Q: What does PBE+D3(BJ) give for ordered Na₀.₅Li₀.₅Ag₃I₄ (space group F4̄3m, No. 216) (remark: doubtful: it includes the strain energy of another functional's geometry)?
A: The ΔE_mix vs. P4̄3m LiAg₃I₄ and P4̄3m NaAg₃I₄ is 3.896 meV atom⁻¹.